Computed values

AuC₂GaMn₆ in P4/mmm, biaxially strained by +1% in the (100) plane, cell otherwise fixed by SevenNet-l3i5 (machine-learned potential) => total energy per atom referenced to zero strain 2.877 meV atom⁻¹, half-trace of the in-plane stress tensor (compression negative) 3.753 GPa
cuprite (red copper oxide), biaxially strained by +2.4% in the (110) plane, cell otherwise fixed by rigid-ion Morse (force field) => total energy per atom referenced to zero strain 9.987 meV atom⁻¹, half-trace of the in-plane stress tensor (compression negative) 4.814 GPa
δ-AuSn, uniaxial [112̄0] strain of -2% by LAK (remark: doubtful) => total energy per atom referenced to zero strain 0.836 meV atom⁻¹
hcp cobalt metal in P6₃/mmc, biaxially strained by +1.6% in the (0001) plane, cell otherwise fixed by PET-OMat-S (machine-learned potential) => total energy per atom referenced to zero strain 6.946 meV atom⁻¹, half-trace of the in-plane stress tensor (compression negative) 6.347 GPa
3C-SiC in F-43m, -1% biaxial strain in the (001) plane by GFN1-xTB (tight binding) => total energy per atom referenced to zero strain 2.493 meV atom⁻¹, half-trace of the in-plane stress tensor (compression negative) -3.573 GPa
Ga₂InN₃ in P3m1, (0001)-plane biaxial strain: +1% by GFN1-xTB (tight binding) => total energy per atom referenced to zero strain 1.538 meV atom⁻¹, half-trace of the in-plane stress tensor (compression negative) 1.698 GPa
Al₂NP in P3m1, (0001)-plane biaxial strain: +1.5% by SevenNet-l3i5 (machine-learned potential) => total energy per atom referenced to zero strain 3.930 meV atom⁻¹, half-trace of the in-plane stress tensor (compression negative) 2.764 GPa
cobalt monoaluminide (CoAl) in R3̄m, (0001)-plane biaxial strain: +2% by MACE-MPA-0 (machine-learned potential) => total energy per atom referenced to zero strain 8.147 meV atom⁻¹, half-trace of the in-plane stress tensor (compression negative) 5.048 GPa
CGeSi in Imm2, biaxially strained by +2% in the (001) plane, cell otherwise fixed by PBEsol (remark: doubtful) => total energy per atom referenced to zero strain 9.728 meV atom⁻¹
InGaS2 in P-6m2, +3% uniaxial strain along [0001], other dimensions held by PBE+D3 => total energy per atom referenced to zero strain 2.514 meV atom⁻¹, applied uniaxial stress (σ > 0 for tension) 0.953 GPa
Ba2TiPbO6 in Amm2, -0.75% biaxial strain in the (001) plane by PBE => total energy per atom referenced to zero strain 1.321 meV atom⁻¹, half-trace of the in-plane stress tensor (compression negative) -1.748 GPa
Ge₂PbSe₃ in P3̄m1, biaxially strained by +1.6% in the (0001) plane, cell otherwise fixed by PBEsol => total energy per atom referenced to zero strain 4.768 meV atom⁻¹, half-trace of the in-plane stress tensor (compression negative) 2.047 GPa
Hf₂SSe₃ in P3m1, biaxially strained by +2% in the (0001) plane, cell otherwise fixed by r2SCAN+rVV10 => total energy per atom referenced to zero strain 9.117 meV atom⁻¹, half-trace of the in-plane stress tensor (compression negative) 2.967 GPa
Ba2NbTiO6 in P4/mmm, +1.8% shear strain between [100] and [001] by PET-OMat-S (machine-learned potential) => total energy per atom referenced to zero strain 1.340 meV atom⁻¹, σ_shear 1.719 GPa
Hf₂O₈SiTi in Cmm2, (100)-plane biaxial strain: +1% by PBE => total energy per atom referenced to zero strain 3.815 meV atom⁻¹, half-trace of the in-plane stress tensor (compression negative) 5.527 GPa
CoMn₂Ni in Pmmm, (001)-plane biaxial strain: +2% by MEAM (force field) => total energy per atom referenced to zero strain 7.551 meV atom⁻¹, half-trace of the in-plane stress tensor (compression negative) 5.167 GPa
MnB2 in P6/mmm, +0.8% biaxial strain in the (0001) plane by PET-OMat-S (machine-learned potential) => total energy per atom referenced to zero strain 2.237 meV atom⁻¹, half-trace of the in-plane stress tensor (compression negative) 5.886 GPa
O₈Ti₃Zr in P2, uniaxial [001] strain of +1.6% by rigid-ion Morse (force field) => total energy per atom referenced to zero strain 2.599 meV atom⁻¹, applied uniaxial stress (σ > 0 for tension) 4.757 GPa
HfTi in Pmm2, uniaxial [100] strain of -1% by PET-OMat-S (machine-learned potential) => total energy per atom referenced to zero strain 0.993 meV atom⁻¹, applied uniaxial stress (σ > 0 for tension) -1.611 GPa
NiRuSi₂ in P2₁, +1.6% [001] uniaxial strain, lateral dimensions fixed by PBEsol => total energy per atom referenced to zero strain 3.157 meV atom⁻¹, applied uniaxial stress (σ > 0 for tension) 5.400 GPa
zinc-blende mercury(II) selenide, (111)-plane biaxial strain: -2.4% by PET-MAD-S 1.6 (machine-learned potential) => total energy per atom referenced to zero strain 7.585 meV atom⁻¹, half-trace of the in-plane stress tensor (compression negative) -1.724 GPa
NbNiAl2 in I-4m2, +3% biaxial strain in the (001) plane, other dimensions held by MACE-MPA-0 (machine-learned potential) => total energy per atom referenced to zero strain 27.97 meV atom⁻¹, half-trace of the in-plane stress tensor (compression negative) 9.282 GPa
La3ScO6 in R3, +1.6% biaxial strain in the (0001) plane, other dimensions held by PBEsol => total energy per atom referenced to zero strain 7.161 meV atom⁻¹, half-trace of the in-plane stress tensor (compression negative) 4.343 GPa
SrGa2As2 in P21/c, -2% biaxial strain in the (001) plane by MACE-MPA-0 (machine-learned potential) => total energy per atom referenced to zero strain 3.597 meV atom⁻¹, half-trace of the in-plane stress tensor (compression negative) -1.150 GPa
AlGaIn₂Mg₂O₈ in Pm, uniaxial [001] strain of +1% by SevenNet-l3i5 (machine-learned potential) => total energy per atom referenced to zero strain 0.606 meV atom⁻¹, applied uniaxial stress (σ > 0 for tension) 1.648 GPa
AlAs₆Ga₅ in P3m1, uniaxial [11̄00] strain of +0.8% by PBE => total energy per atom referenced to zero strain 0.474 meV atom⁻¹, applied uniaxial stress (σ > 0 for tension) 0.825 GPa
Ba₂O₆TiZr in Fm3̄m, uniaxial [001] strain of -3.6% by SevenNet-0+D3(BJ) (machine-learned potential) => total energy per atom referenced to zero strain 15.41 meV atom⁻¹, applied uniaxial stress (σ > 0 for tension) -10.33 GPa
HfO₅W in Pmn2₁, (010)-plane biaxial strain: -1% by PET-OMat-S (machine-learned potential) => total energy per atom referenced to zero strain 3.675 meV atom⁻¹, half-trace of the in-plane stress tensor (compression negative) -3.977 GPa
MgO₂Zn in Pmc2₁, sheared by +3% between the [001] and [100] axes by rigid-ion Morse (force field) => total energy per atom referenced to zero strain 1.364 meV atom⁻¹, σ_shear 1.226 GPa
AlGa₃N₂P₂ in P3m1, (112̄0)-plane biaxial strain: -2% by PET-OMat-S (machine-learned potential) => total energy per atom referenced to zero strain 8.973 meV atom⁻¹, half-trace of the in-plane stress tensor (compression negative) -4.472 GPa
alpha-O₄TeV, uniaxial [100] strain of +4.5% by PET-OMat-S (machine-learned potential) => total energy per atom referenced to zero strain 6.540 meV atom⁻¹, applied uniaxial stress (σ > 0 for tension) 3.434 GPa
Ca2Ti2MnO8 in C2/m, +2% biaxial strain in the (001) plane by PET-OMat-S (machine-learned potential) => total energy per atom referenced to zero strain 5.401 meV atom⁻¹, half-trace of the in-plane stress tensor (compression negative) 3.442 GPa